First-principles data

Crystal & Space group & Method & Remark & Formation energy [eV per atom] \\
\hline
PdRu8 & I4/mmm, tetragonal & r²SCAN & - & 0.13 \\
Y5N3O3 & Pmm2, orthorhombic & r²SCAN & - & -2.48 \\
Cd5Mg2Se7 & R3m, rhombohedral & r²SCAN & - & -0.95 \\
ZrVSe4 & P2/m & optPBE-vdW & doubtful: it includes the strain energy of another functional's geometry & -0.99 \\
Ta4NbV3Fe4 & P2/m, monoclinic & HSE & - & 0.27 \\
C6H18B3Cl6N3Ge3 & R3c, rhombohedral & TM & doubtful: it includes the strain energy of another functional's geometry & -0.50 \\
Mg2TaO3 & P-3m1, trigonal & RPA@r²SCAN & - & -2.52 \\
FeRhCu2 & P4/mmm, tetragonal & PET-OMat-S (machine-learned potential) & - & 0.04 \\